Computed values

[G0W0@ωB97X-D3(BJ)//ωB97X-D3(BJ)] gaseous GeH(CF3), name: hydrido(trifluoromethyl)germanium (remark: not checked against measurements): negative of the energy of occupied level 9 relative to vacuum, counted from the highest, degenerate levels grouped = 23.1 eV, negative of the energy of occupied level 10 relative to vacuum, counted from the highest, degenerate levels grouped = 37.7 eV, negative of the energy of occupied level 11 relative to vacuum, counted from the highest, degenerate levels grouped = 40.1 eV
[G0W0@ωB97X-D3(BJ)//ωB97X-D3(BJ)] gaseous BBr2(SH), name: dibromo(sulfanyl)borane (remark: not checked against measurements): negative of the energy of occupied level 9 relative to vacuum, counted from the highest, degenerate levels grouped = 23.5 eV, negative of the energy of occupied level 10 relative to vacuum, counted from the highest, degenerate levels grouped = 24.3 eV, negative of the energy of occupied level 11 relative to vacuum, counted from the highest, degenerate levels grouped = 25.5 eV
[G0W0@ωB97X-D3(BJ)//ωB97X-D3(BJ)] gaseous Si(GeH3)F3, name: trifluoro(germyl)silane (remark: not checked against measurements): negative of the energy of occupied level 9 relative to vacuum, counted from the highest, degenerate levels grouped = 20.2 eV, negative of the energy of occupied level 10 relative to vacuum, counted from the highest, degenerate levels grouped = 37.7 eV, negative of the energy of occupied level 11 relative to vacuum, counted from the highest, degenerate levels grouped = 38.5 eV